diamond cubic silicon (Fd-3m, #227), substitutional H impurity (H_Si), net charge +1, off-centre H in the optimised geometry, akin to an interstitial with an adjacent vacancy | r²SCAN + T-matrix (remark: not checked against measurements; rough, as an atom is too loosely held to be harmonic) | phonon-scattering resonance frequency f_res 2.0 THz
gaseous RuH(CO), name: carbonylhydridoruthenium | ωB97X-D3(BJ) | Hirshfeld charge on Ru 0.28 e | Hirshfeld charge on H -0.11 e | Hirshfeld charge of the carbonyl ligand -0.17 e | Hirshfeld spin on Ru 1.01 | Hirshfeld spin on H -0.01 | Hirshfeld spin population on the carbonyl ligand 0.00